Simulation summary

compound  space group  theory  formation energy [eV atom⁻¹]
LaCaSi4  I-4m2  PET-OMat-S (machine-learned potential)  -0.51
V6N2O  P-31m  r2SCAN+rVV10  -1.18